Si(110), with one H on each top Si atom, after adsorbing 1.6 H per nm², removal of one surface atom as SiH2(g), 1.25 nm² cell | HSE06//r²SCAN+rVV10 (remark: not checked against measurements; a rebuilt layer, which a real surface needn't reach; an upper bound) | removal energy at the easiest site found, with any ligands taken from the surface: 3.47 eV